{"formula": "Ca2CuGa7", "sg": "P4mm, #99", "xc": "r2SCAN", "permittivity at 633 nm (ε1)": -0.13, "permittivity at 633 nm (ε2)": 34}
{"formula": "Y4Ni2GaGe4", "sg": "C2/m, #12", "xc": "r2SCAN", "interband ε2 (0.5 eV)": 33, "interband ε2 (0.75 eV)": 33, "interband ε2 (1 eV)": 28, "interband ε2 (1.25 eV)": 27, "interband ε2 (1.5 eV)": 24, "interband ε2 (2 eV)": 20}
{"formula": "Nb4AuZnC2", "sg": "P-6m2", "xc": "r2SCAN", "mean Bader charge (Nb) [e]": 1.37, "mean Bader charge (Au) [e]": -1.04, "mean Bader charge (Zn) [e]": -0.63, "mean Bader charge (C) [e]": -1.91}
{"formula": "Y2NiAg", "sg": "Amm2", "xc": "r2SCAN", "reflectance (450 nm) [%]": 51, "reflectance (550 nm) [%]": 59, "reflectance (633 nm) [%]": 57, "reflectance (650 nm) [%]": 57}
{"formula": "Zr4InSnN2", "sg": "P-6m2, #187", "xc": "r2SCAN", "bulk modulus [GPa]": 145}
{"formula": "FrLiTe", "sg": "P4/nmm, #129", "xc": "r2SCAN+rVV10", "volume [Å³/atom]": 35.6}
{"formula": "Nb2PdAu", "sg": "P4/mmm, #123", "xc": "r2SCAN", "reflectance (450 nm) [%]": 48, "reflectance (550 nm) [%]": 57, "reflectance (633 nm) [%]": 68, "reflectance (650 nm) [%]": 69}
{"formula": "La2AgGaTe5", "sg": "Cmc21", "xc": "r2SCAN+rVV10", "hole mass (along c) [m_e]": 0.74, "hole mass (along a) [m_e]": 0.82, "hole mass (along b) [m_e]": 1.8}